H-terminated 2×1 diamond(100) surface (one H per dimer atom) carrying 4.0 adsorbed HF per nm², 1.01 nm² supercell / r2SCAN+rVV10 (remark: a rebuilt layer, which a real surface needn't reach; from a provisional projection) / F-H ICOHP (avg.), added F attached to 1 H -9.13 eV / average F–H ICOBI of added F atoms coordinated to 1 H 0.63
(010)-oriented α-MoO3 with 10.8 HF/nm² adsorbed on a previously adsorbate-free surface, 1.29 nm² supercell / r2SCAN+rVV10 (remark: a rebuilt layer, which a real surface needn't reach; from a provisional projection; the slab may be too thin) / F-H ICOHP (avg.), added F attached to 1 H -8.36 eV / average F–H ICOBI of added F atoms coordinated to 1 H 0.56